Computed values

P at the Σ9 (114)[1-10] symmetric tilt grain boundary in fcc Ir, one solute atom per 1.25 nm²; r²SCAN (remark: this method missed its lab check); segregation energy at the most stable site, relative to a substitutional site in bulk Ir (negative = favorable segregation) -2.23 eV
O at the Ir(111)/TiN(001) coincidence interface, Ir replaced by a solute atom 0.4 Å from the interface, coverage one solute per 1.02 nm², 16 and 11 surface cells matched, relative rotation 4.3°, TiN strained 3.6% and 0.3%; r²SCAN (remark: not checked against measurements; an idealized interface, with no sites tried inside the TiN; the solute relaxes over 1 Å off that site); dopant or impurity segregation energy, bulk Ir substitutional site as zero (negative if trapped) -2.30 eV